First-principles data

trivalent silicon defect bonded to three carbon atoms near the interface of SiO$_2$ on the polar faces of 4H-SiC, 0.8 Å into the 4H-SiC from interface 1, the Si face, (0001), of 4H-SiC against SiO2, total charge 0, reaction: Si• + NH3 → Si-NH2 + H | r2SCAN (remark: one path at one site in one model; an end point may not be fully relaxed; the path dips below its start; not checked against measurements) | reaction energy (final less initial state): 1.81 eV
As dangling bond, one As, one Ga and one In backbond, near the Al$_2$O$_3$/In$_{0.5}$Ga$_{0.5}$As(001) interface with As-terminated In$_{0.5}$Ga$_{0.5}$As, 1.3 Å into the In0.5Ga0.5As from interface 1, the upper As-terminated (001) face of In0.5Ga0.5As against Al2O3, total charge 0, reaction: As-H + HF → As-F + H2 | HISS (remark: one path at one site in one model; an end point may not be fully relaxed; the path dips below its start; not checked against measurements) | reaction energy (final less initial state): 0.33 eV
an O vacancy near the interface of amorphous SiO2 on amorphous InGaZnO4, 0.8 Å into the amorphous InGaZnO4 from interface 1, total charge 0, reaction: among the atoms of the O vacancy + H2, a step that breaks Ga-H, In-O, In-O, In-Si and O-H and forms Ga-H, In-O, In-O and Si-H | HSE06 (remark: one path at one site in one model; not checked against measurements) | reaction energy (final less initial state): -0.20 eV
•N=Si2 center near the Si$_3$N$_4$ interface with polar GaN surfaces, 2.7 Å into the amorphous Si3N4 from interface 1, the Ga face, (0001), of GaN against Si3N4, total charge 0, reaction: N-H + H′2 → N-H′ + HH′ | r2SCAN (remark: one path at one site in one model; the bonds that change differ from those named; not checked against measurements) | reaction energy (final less initial state): -1.08 eV
O₂Si-back-bonded Si dangling bond near the SiO$_2$/Si(001) interface of model 2, 0.9 Å into the amorphous SiO2 from interface 1, total charge 0, reaction: Si• + HCl → Si-Cl + H | r2SCAN+rVV10 (remark: one path at one site in one model; not checked against measurements) | reaction energy (final less initial state): 0.21 eV
an N dangling bond (backed by three Ga) near the interface of Al2SiO5 on GaN(0001), 1.1 Å into the GaN from interface 2, the N face, (000-1), of GaN against Al2SiO5, total charge 0, reaction: N• + H2 → N-H + H | r2SCAN (remark: one path at one site in one model; the start was held apart, and is no minimum; the released atom ends up bonded, not free; not checked against measurements) | reaction energy (final less initial state): -0.73 eV
threefold-coordinated Si atom bonded to two N and one O, close to the Si$_2$N$_2$O/Si(001) interface, 3.4 Å into the amorphous Si2N2O from interface 2, total charge 0, reaction: Si-H → bare Si + H on a nearby anion | HISS (remark: one path at one site in one model; not checked against measurements) | reaction energy (final less initial state): 2.89 eV
an O vacancy near the interface of HfO2/SiO2 on Si0.75Ge0.25(001) strained to Si, 2.6 Å into the amorphous SiO2 from interface 1, the upper (001) face of Si0.75Ge0.25 against SiO2, total charge 0, reaction: among the atoms of Si-Si + H2, a step that breaks H-H and forms Hf-O, Si-H and Si-H | r2SCAN+rVV10 (remark: one path at one site in one model; the reactants have a lower arrangement; not checked against measurements) | reaction energy (final less initial state): -2.32 eV
missing O atom near the interface of amorphous Al$_2$O$_3$ with amorphous InGaZn$_4$O$_7$, 0.4 Å into the amorphous Al2O3 from interface 2, total charge +2, reaction: H in the O vacancy + H on a nearby anion → the vacancy + H2 | r2SCAN (remark: one path at one site in one model; an end point may not be fully relaxed; not checked against measurements) | reaction energy (final less initial state): 0.75 eV
missing O atom near the interface of amorphous HfO$_2$ with amorphous InGaZnO$_4$, 6.7 Å into the amorphous InGaZnO4 from interface 2, total charge 0, reaction: the O vacancy + H2 → 2 H on its cations | r2SCAN (remark: one path at one site in one model; may include a change elsewhere in the stack; the reactants have a lower arrangement; the products have a lower arrangement; not checked against measurements) | reaction energy (final less initial state): -0.38 eV
near-interface V_O, monoclinic HfO$_2$(001) on amorphous SiO$_2$, 0.2 Å into the monoclinic HfO2 from interface 1, total charge +2, reaction: H in the O vacancy + H on a nearby anion → the vacancy + H2 | HSE06 (remark: one path at one site in one model; the bonds that change differ from those named; may include a change elsewhere in the stack; not checked against measurements) | reaction energy (final less initial state): -1.66 eV